Computed values

- a-In–Ga–Zn–O with cation ratio In:Ga:Zn = 1:4:1, O atom (bonded to 3 Ga at 1.87 to 1.90 Å), quenched sample no. 8, free of defects: r2SCAN meta-GGA (remark: such values missed their lab check; a learned potential made the glass) oxygen-17 quadrupolar coupling C_Q 6.56 MHz, asymmetry parameter of the nuclear quadrupole interaction 0.22
- bixbyite In₂O₃ (No. 206), complex of an indium vacancy defect and molybdenum on the indium site (Vac_In–Mo_In), charge +1, spin 1/2, on the In site with 6 O at a mean 2.18 Å and the In site with 6 O at a mean 2.19 Å, about C1 symmetry, nucleus: O with 4 In at 2.16 to 2.22 Å, 2.66 Å from the atom with the most spin: r2SCAN on HSE06 geometries (remark: this charge is never the stable one) Voronoi spin population of the atom 0.075 electrons
- Ti diffusion along the Σ5 (210)[001] symmetric tilt grain boundary in fcc Cu: DFT (PBEsol) (remark: the same calculation in r2SCAN missed its lab check) sum of migration energy along [001] and any defect formation energy 1.02 eV, sum of migration energy along [1-20] and any defect formation energy 1.57 eV
- Co (No. 194), freestanding 0.79-nm-thick (0001)-oriented thin film, 4 atomic layers thick, top surface covered by an ordered fluorine overlayer at 9.6 atoms nm⁻²: r2SCAN on rescaled PBEsol geometries (remark: this method missed its lab check on elements' work functions) average work function of the top and bottom surfaces 5.55 eV
- amorphous indium-zinc oxide (1:2 In:Zn), O atom (bonded to 3 In and 1 Zn at 2.02 to 2.26 Å), quenched sample no. 3, free of defects: HSE06 on r2SCAN geometries (remark: such values missed their lab check; a learned potential made the glass) oxygen-17 quadrupolar coupling C_Q -2.79 MHz
- cluster of 2 Fe atoms on α-cristobalite SiO₂(101) with 4.9 surface F per nm², no chemical reaction with the support: rev-vdW-DF2 (remark: the same calculation in r2SCAN+rVV10 missed its lab check; the two forms lie at unlike depths, so it's no preference of shape; rests on an intact structure that is metastable against reacting with the surface; the heaped form may be barely stable, or a saddle; the flat form isn't level) ΔE(upright or heaped − flat-lying) 0.22 eV
- intermediate of the gas-phase ligand exchange Rh(acac)(cod) + AlCl3 → Rh(cod)Cl + Al(acac)Cl2, singlet, with both the old and the new bonds; acac: acetylacetonate, cod: 1,5-cyclooctadiene: ωB97X-D3(BJ) relative entropy at 298 K and 1 bar (vs. separated reactants) -180.6 J/(mol K), Σq_Hirshfeld (atoms of reactant 1) 0.36 e
- V_N + 2H defect close to the Al₂O₃/Al₀.₂₅Ga₀.₇₅N(0001) interface, 1.5 Å deep in Al₀.₂₅Ga₀.₇₅N, interface 1, Ga-face (0001) Al₀.₂₅Ga₀.₇₅N/Al₂O₃: HISS (remark: one site in one model; one charge is only metastable; the same calculation in HSE06 missed its lab check) thermodynamic charge-state transition energy (-1/-2) from the valence band top of Al₀.₂₅Ga₀.₇₅N 5.22 eV, thermodynamic charge-state transition energy (-2/-3) from the valence band top of Al₀.₂₅Ga₀.₇₅N 5.17 eV
- monoclinic Ga2O3, Tc substitutional on Ga, charge +1, spin 3/2, on the Ga site with 6 O at a mean 2.00 Å, about Cs symmetry, nucleus: Tc with 6 O at 1.97 to 2.05 Å, part of the defect and with the most spin: HSE06 hybrid DFT Voronoi spin population of the atom 2.429 electrons, site-projected net spin of s character (PAW sphere) 0.011 electrons, net p-electron spin within the atom's projector augmented-wave sphere 0.008 electrons, Nd↑ − Nd↓ in the atom's PAW sphere 2.315 electrons, f-electron spin density integrated over the atomic PAW sphere 0.002 electrons
- InGaZnO₄ (No. 10), complex of an oxygen interstitial and antisite gallium on the zinc sublattice (Oᵢ–Ga_Zn), ordered cation arrangement, net magnetization 1 μB (q = 0), 0 μB (q = -1): DD-r2SCAN (remark: one charge is never the lowest (negative U)) E(0/-) - E_VBM 2.29 eV, E_CBM - E(0/-) 1.79 eV
- pristine Ta(110), Cl atom (in BCl; bonded to B) of reacted BCl3 (split into BCl (on Ta) and 2 × Cl (on Ta)), coverage = 0.81/nm2: r2SCAN ΔSCF on r2SCAN+rVV10 geometries (remark: not checked against measurements; other products may be lower) Cl 2p3/2 BE shift (after adding the work function of the surface without adsorbates, reference: Cl attached to B in BCl₃ vapor) -3.50 eV, Cl 2p3/2 BE shift, initial-state part (adsorbate-free surface WF added, reference: Cl bonded to B in gas-phase BCl₃) -0.50 eV, Cl 2p3/2 BE shift due to final-state effects, referenced to Cl bound to B in BCl₃ vapor (WF of the adsorbate-free surface added to the BE) -3.00 eV
- cubic SrTiO3 (Pm-3m), Bi on Sr's site: r2SCAN with HSE06 band edges (remark: a further charge may be stable) max. stable charge state q 1 e, lowest stable charge state 0.00 e
- diamond cubic Si (Fd-3m), N on Si's site next to S on Si's site, charge 0, spin 1/2, about C3v symmetry, nucleus: Si with 4 Si at 2.35 to 2.41 Å, 5.92 Å from the atom with the most spin, mean of 6 alike: PBEsol on HSE06 geometries (remark: the cell is far too small for this state; sensitive to the k-mesh; rough, as it's sensitive to the k-mesh; the isotropic part lacks core polarization) Fermi-contact hyperfine coupling a for silicon-29 -12.5 MHz, axial spin-dipolar term b of the ²⁹Si A-tensor (A∥ = a_iso + 2b) -0.44 MHz
- homogeneous gas reaction in which Ti(CH₃)Br₃ and Al(CH₃)₃ swap ligands to yield Ti(CH₃)₂Br₂ and Al(CH₃)₂Br: PW6B95-D3(BJ)//ωB97X-D3(BJ) (remark: not checked against measurements) heat of reaction ΔH at 298 K 6.5 kJ mol⁻¹
- intermediate 2 for H₃PO₄/H₃O⁺ cleavage of the Si–N bond of Si(NH₂)(OH)₂–NHSiH₃, a cluster model of silicon nitride, in water, 3 further explicit waters, etchant at 1 mol/L, its parts already together, associative path; at this point: adduct: ωB97M-V/SMD//B3LYP-D4 Si-N Wiberg bond order (bond to the leaving group) 0.46, IAO charge on the central Si atom 1.86 e, IAO atomic charge on the departing N atom -0.94 e
- hexagonal La₂O₃ (No. 164), nickel on the lanthanum site (Ni_La), net magnetization 2 μB (q = -1), 1 μB (q = -2), metastable geometry for q = -1: DD-r2SCAN (remark: it has rearranged away from the named sites) configuration coordinate displacement ΔQ for the -1/-2 transition 3.82 amu^½ Å, largest atom displacement on changing charge state, -1/-2 0.36 Å
- Al₃Sc (No. 221), vacancy-assisted bismuth migration, substituting for Al, as a complex with a vacant Al site: PBEsol on r2SCAN geometries (remark: the same calculation in r2SCAN missed its lab check) activation energy for diffusion with a frozen-in vacancy concentration 0.58 eV
- InAlP₂ (No. 115), iron on the indium site (Fe_In): r2SCAN meta-GGA d_min(Fe–P), q = 0 2.37 Å, displacement of Fe from the lattice site in charge state 0 0.01 Å, d_min(Fe–P), q = -1 2.36 Å, displacement of Fe from the lattice site in charge state -1 0.01 Å
- (10-10) surface of fluorinated wurtzite-type ZnO, 11.9 F atoms/nm², ligand transfer F* + ZrCl4 → Cl* + ZrFCl3, which hands Cl to a top Zn atom (originally bonded to 4 F and 1 O), 1.34 nm² surface cell: ωB97M-V//r2SCAN+rVV10 (remark: not checked against measurements; the surface is metastable, as it has a lower form) E(most strongly bound state found) − E(separated reactants) -2.99 eV, energy of the separated products relative to the most strongly bound state found 2.19 eV
- wurtzite GaN with Be on 16.7% of the cation sites and Ge on 16.7% of the cation sites, stress-free, one quasi-random Ga32Be8Ge8N48 cell, uniform polarization reversal through the layered hexagonal structure: r2SCAN+rVV10 (remark: not checked against measurements) ΔEsw (switching barrier) 469.7 meV per formula unit, energy difference between the reversed and initial states at fixed dopant positions 1.5 meV per formula unit, Psp (half the switching charge along c) 140.0 μC/cm2
- Mg-Si co-doped wurtzite AlN with 16.7% Mg and 16.7% Si on the cation sites, (0001)-oriented film at -1% biaxial strain, single Al₃₂Mg₈Si₈N₄₈ special quasirandom structure: r2SCAN+rVV10 average biaxial film stress σf (compressive negative) -4.7 GPa
- H_i near the a-La₂O₃/a-SiO₂ interface, d = 4.0 Å from interface 1 into a-La₂O₃, bonding: 1 O (q = +2), 2 La (q = -1): TASK (remark: one site in one model; a metastable level in HSE06; the H stays a proton, with its electrons on the stack's own atoms; a charge may be bound only by the small cell; the same calculation in HSE06 missed its lab check) trap energy ET − EV for the +1/0 transition, with respect to the a-La₂O₃ valence band 3.84 eV
- a-In–Ga–Zn–O with cation ratio In:Ga:Zn = 1:3:2, Ga atom (bonded to 4 O; 2.96 Å from the defect) at an O vacancy holding two H (charge 0; as two H on metals; the missing O was bonded to 2 Ga and 2 Zn; nearest metals Zn at 1.9 Å, Ga at 2.0 Å, Ga at 2.1 Å, Zn at 2.4 Å and Zn at 3.4 Å): r2SCAN meta-GGA (remark: not checked against measurements; a learned potential made the glass; with the core hole its sign may differ) initial-state ΔBE(Ga 1s) vs. the Ga mean in the defect-free film 0.08 eV, initial-state contribution to the Ga 1s binding energy shift, referenced to the same atom with no defect present -0.13 eV
- 4H-SiC, complex of fluorine on the carbon site and antisite carbon on the silicon sublattice (F_C–C_Si), on h-site Si and k-site C, then h-site C and h-site Si after taking an electron, spin moment 1 μB for charge -2 and 0 μB for charge -3, metastable state at charge -3: DD-r2SCAN + one-dimensional multiphonon theory with HSE06 coupling (remark: one charge is never the lowest (negative U); depends on where the coupling is taken; such values missed their lab check badly, and real capture can be far faster) electron capture cross section by direct multiphonon emission at room temperature for the defect in charge state -2 2.1e-20 cm²
- Ag substituting for Al at the (211) twin boundary in θ-CuAl₂, Al substitutional site, 1.3 Å off the boundary plane, 1 solute/0.74 nm²: r2SCAN meta-GGA (remark: not checked against measurements) segregation energy relative to a substitutional site in bulk CuAl₂ (negative = favorable segregation) -0.25 eV
- niobium in place of an ruthenium atom in amorphous Ru₃₇Ta₃₇N₂₆, site-averaged: PBEsol on r2SCAN geometries (remark: not checked against measurements; a learned potential made the glass; only 1 site gave a value; sites were chosen for an easy hop of the host's atom) solute–vacancy binding energy for an adjacent Ru vacancy (positive = attraction) -0.18 eV
- a-In–Ga–Zn–O with cation ratio In:Ga:Zn = 1:2:1, Ga atom (bonded to 4 O; to 5 O without the defect; 3.90 Å from the defect) at an O vacancy (charge 0; the missing O was bonded to 1 In and 3 Ga; nearest metals Ga at 1.4 Å, In at 2.0 Å, Ga at 2.3 Å, Ga at 2.6 Å and Ga at 3.5 Å): r2SCAN meta-GGA (remark: such values missed their lab check; a learned potential made the glass) C_Q(⁷¹Ga) 16.3 MHz, asymmetry parameter of the nuclear quadrupole interaction 0.68
- heteroepitaxial Si₀.₅Ge₀.₅ on Si(001) constrained to the substrate's in-plane lattice constant, Si vacancy (charge 0; 0.7 Å into the Si0.5Ge0.5 from the interface; nearest its centre are Si at 2.0 Å, Si at 2.0 Å and Ge at 2.1 Å) in a stack: PBEsol on HSE06 geometries (remark: atoms' shifts narrowly missed their lab check; one small model of the interface) mean defect-induced chemical shift of the silicon 2p binding energy (initial state, 4 atoms at 3.9 Å from the defect centre) -0.08 eV, defect-induced Ge 2p core-level binding-energy shift without final-state effects, for an individual atom 3.9 Å from the defect centre -0.08 eV, defect-induced Si 2p core-level binding-energy shift without final-state effects, for an individual atom 4.5 Å from the defect centre 0.04 eV
- Ge(111), with one H on each top Ge atom, after adsorbing 1.6 O per nm², removal of one surface atom as Ge(g), 1.25 nm² cell: r2SCAN+rVV10 (remark: not checked against measurements; an upper bound) removal energy of the most easily removed site found, with surface species providing any ligands 5.61 eV
- a-In–Ga–Zn–O with cation ratio In:Ga:Zn = 2:1:2, Ga atom (bonded to 4 O; 3.76 Å from the defect) at interstitial H (charge +1; as a hydroxyl; nearest metals In at 2.5 Å, In at 2.5 Å, In at 2.7 Å, Zn at 3.0 Å and In at 3.3 Å): r2SCAN meta-GGA (remark: such values missed their lab check; a learned potential made the glass) C_Q(⁷¹Ga) -10.5 MHz, asymmetry parameter of the nuclear quadrupole interaction 0.29
- GaN, complex of manganese on the gallium site and fluorine on the nitrogen site (Mn_Ga–F_N), spin-polarized, total moment 4 μB at charge state 0 and 5 μB at charge state -1: r2SCAN meta-GGA (remark: one charge is never the lowest (negative U); may be a broken-symmetry spin state; it has rearranged away from the named sites; such barriers missed their lab check, and real ones can be far lower) classical activation energy for electron capture at charge 0, from the CC diagram 0.27 eV
- bare Al(111) surface, band of the symmetric C-H stretch of CH3 bonded to N (mixed with the antisymmetric C-H stretch of CH3 bonded to N; 8 modes per cell) at the reacting site after the step Hf(NMe2)4 → Hf(NMe2)3* + NMe2*, cell area 1.1 nm²: r2SCAN+rVV10 (remark: not checked against measurements; the product may have lower forms) infrared intensity per cell for polarization perpendicular to the surface 130 km/mol